Within harmonic transition-state theory on rev-vdW-DF2, the reaction Mo(Cp)* → Mo* + (Cp)* on Mo(111) (remark: this method missed its lab check on barriers; DFT didn't follow the whole path) is found to have a lg(k<sub>fwd</sub>/s⁻¹) at 200 °C of 1.1, a lg(k<sub>fwd</sub>/s⁻¹) at 300 °C of 3.0, a lg(k<sub>fwd</sub>/s⁻¹) at 400 °C of 4.4 and a lg(k<sub>rev</sub>/s⁻¹) at 300 °C, site-normalised, unit coverages of 7.4.